Simulation summary

Mg4Cu3Sb4(100) surface (P-43m), different surface termination / r2SCAN / surface energy σ: 0.78 J m-2
HfO(SO4) (C2/c) / r2SCAN / ΔHf: -2.38 eV/atom
Cu2ZnSc2S5 (R3m) / r2SCAN / crystal density: 3.99 g/cm³ / formation energy ΔEcp relative to the most competing phases: 8 meV/atom / E_coh per atom: 4.59 eV/atom
InBr (Cmcm) / TASK / calculated TASK band gap indirectness (E_dir − Eg): 0.45 eV
CoAs (Pnma) / r2SCAN / crystal density: 8.42 g/cm³ / formation energy ΔEcp relative to the most competing phases: 17 meV/atom / E_coh per atom: 3.99 eV/atom / DOS at the Fermi level: 0.35 per eV per atom; vs experiment: density = 8.22 g/cm³ (300 K)
BaNiAs(110) surface (P21/c), non-spin-polarized / r2SCAN / surface energy σ: 0.80 J m-2
InPb3 (Pm-3m) / r2SCAN+rVV10 / ΔHf: 0.01 eV/atom
MoGe2 (Pnma) / r2SCAN / ΔHf: -0.14 eV/atom